Task: estimate the r2SCAN result for K4(H2P2O7)2·H2O in C2/c.
Answer: number of electrons in occupied 3p states per K atom 6.0, mean energy of the filled potassium 3p states measured from the valence band edge -10.55 eV, number of electrons in occupied 1s states per H atom 0.4, mean energy of the filled hydrogen 1s states measured from the valence band edge -6.72 eV, number of electrons in occupied 3p states per P atom 1.1 and mean energy of the filled phosphorus 3p states measured from the valence band edge -4.92 eV

Q: What does r2SCAN+U+rVV10 give for Cs2WBr2F4 in I4/mmm?
A: The formation energy is -2.46 eV atom⁻¹.

Q: What does r2SCAN+rVV10 give for C12H11ClN2O in P2_1?
A: The shortest H–N distance is 1.04 Å, the shortest C–H distance is 1.08 Å, the shortest C–O distance is 1.25 Å, the shortest C–N distance is 1.31 Å, the C–C nearest-neighbor distance is 1.36 Å and the shortest C–Cl distance is 1.74 Å.

Q: What does r2SCAN give for Ca2ZnIn2 in C2/m?
A: The number of electrons in occupied 3d states per Zn atom is 10, the centroid of the occupied Zn 3d PDOS (EF = 0) is -7.32 eV, the number of electrons in occupied 5s states per In atom is 1.5, the centroid of the occupied In 5s PDOS (EF = 0) is -5.40 eV, the number of electrons in occupied 5p states per In atom is 3.1 and the centroid of the occupied In 5p PDOS (EF = 0) is -1.71 eV.

Q: What does r2SCAN give for La2Ga4Al3 in Cmce?
A: The interband part of Im ε(ω) at a photon energy of 3 eV is 17 and the interband part of Im ε(ω) at a photon energy of 5 eV is 7.5.

Task: estimate the r2SCAN result for Cs2LaGdO4 in P-3m1.
Answer: maximum spin moment within an atomic sphere 6.89 Bohr magnetons

Task: estimate the r2SCAN result for La6Pt4Sn in Cmcm.
Answer: number of electrons in occupied 5d states per La atom 2.0, centroid of the occupied La 5d PDOS (EF = 0) -2.50 eV, number of electrons in occupied 4f states per La atom 0.2, centroid of the occupied La 4f PDOS (EF = 0) -2.38 eV, number of electrons in occupied 5d states per Pt atom 8.9 and centroid of the occupied Pt 5d PDOS (EF = 0) -3.65 eV

Task: estimate the r2SCAN+rVV10 result for UTeO5 in Pbcm.
Answer: calculated minimum vertical band gap in the presence of SOC 1.96 eV

Task: estimate the r2SCAN result for NbPt9In2 in P4/mmm.
Answer: ⟨V_Bader⟩(Nb) 11.4 Å3, ⟨V_Bader⟩(Pt) 17.2 Å3 and ⟨V_Bader⟩(In) 13.0 Å3

Task: estimate the r2SCAN result for Sc4AuCBi in Cmcm.
Answer: unscreened intraband plasma energy 1.60 eV, smallest principal Drude plasma energy ħω_p 1.53 eV, lowest plasmon excitation energy 13.89 eV, percentage of solar radiation absorbed by an opaque slab 54 %, fraction of daylight transmitted by a 10-nm-thick film 29 % and spectral extent of optical hyperbolicity 0.00 eV

Task: estimate the HSE06 result for CsLiMgPo2 in I-4m2.
Answer: calculated energy band gap 2.28 eV

Q: What does r2SCAN+rVV10 give for C20H20N2NiO10 in P-1?
A: The energy separation between the spin-up and spin-down valence band maxima is 0.09 eV and the E_CBM(opposite spin) − E_CBM is 0.03 eV.